Compound  Symmetry  System  Method  Result
Cd$_2$SeTe  R3m  +3% (0001) biaxial strain  GGA-PBEsol  E(ε) − E(0) 12.37 meV/atom; half-trace of the in-plane stress tensor (compression negative) 2.183 GPa
SnSi2O6  C2  +1% uniaxial strain along [100], other dimensions held  rigid-ion Morse (force field)  E(ε) − E(0) 0.226 meV/atom; uniaxial stress (tension positive) 0.535 GPa